{"formula": "Al14Mg3O24", "sg": "Cm", "case": "Mg-site Pr, site 2a at 0 0 0, in the growth that favours it most", "xc": "r2SCAN with HSE06 band edges", "remark": "further charges may be stable", "formation energy with Fermi level in mid gap [eV]": 1.23}
{"formula": "ScSiTe3", "sg": "P-31m", "case": "Sc vacancy, in the growth that favours it most", "xc": "r2SCAN+rVV10 with HSE06 band edges", "remark": "further charges may be stable", "formation energy with Fermi level in mid gap [eV]": 1.87}
{"formula": "Pb2Ti3O8", "sg": "C2/m", "case": "Bi on Pb's site, in the growth that favours it most", "xc": "r2SCAN+rVV10 with HSE06 band edges", "remark": "further charges may be stable", "formation energy with Fermi level in mid gap [eV]": -0.16}
{"formula": "Sn2HgMgAs4", "sg": "I-4", "case": "Sn-site Sb, site 2d at 0 0.5 0.75, in the growth that favours it most", "xc": "r2SCAN+rVV10 with HSE06 band edges", "formation energy with Fermi level in mid gap [eV]": 0.46}
{"formula": "Ba2Mg(BO3)2", "sg": "R-3m", "case": "Si on B's site, in the growth that favours it most", "xc": "r2SCAN with HSE06 band edges", "formation energy with Fermi level in mid gap [eV]": 2.39}
{"formula": "zinc-blende GaAs", "sg": "F-43m", "case": "Ni on Ga's site, in the growth that favours it most", "xc": "r2SCAN with HSE06 band edges", "formation energy with Fermi level in mid gap [eV]": 1.11}
{"formula": "BiTeO4", "sg": "C2", "case": "O-site Cl, site 4c at 0.1 0.3 0.36, in the growth that favours it most", "xc": "r2SCAN with HSE06 band edges", "formation energy with Fermi level in mid gap [eV]": 1.66}
{"formula": "CuBi2KS4", "sg": "Cmc2_1", "case": "Bi-site Sn, site 4a at 0 0.35 0.21, in the growth that favours it most", "xc": "r2SCAN with HSE06 band edges", "remark": "further charges may be stable", "formation energy with Fermi level in mid gap [eV]": 0.89}